crystal; space group; system; theory; remark; result
tetragonal PbZn₄Se₅; #139; -; HSE06; -; D(E) averaged from about 0.2 eV below to about 0.2 eV above EF 0.090 states/eV per atom
rhombohedral LaY₃Hf₄O₁₄; #166; biaxial ε∥ = -1%, (0001) plane; vdW-DF2; -; effective mass of electrons 0.69 m₀
NbCrPt6; P4/mmm; -; MACE-MPA-0 (machine-learned potential); -; E_f -0.45 eV atom⁻¹
Zr6FeGaSn; P-6; -3% biaxial strain in the (0001) plane; PBEsol+SOC; -; D(E) averaged from about 0.2 eV below to about 0.2 eV above EF 1.290 states/eV per atom
YLuH2O2S2; Pm; -; DSH; -; computed band gap 4.43 eV
CuGeAsSe; R3m; -; PBEsol; -; E_f -0.13 eV atom⁻¹
tetragonal Ag₂CdSiSe₄; #121; -; WC; -; E_f -0.31 eV atom⁻¹
tetragonal SnPb₄S₂Te₃; #107; biaxial ε∥ = -1.6%, (001) plane; rSCAN; doubtful: the gap is so narrow that the bands may be crossed or inverted; computed minimum direct energy gap 0.152 eV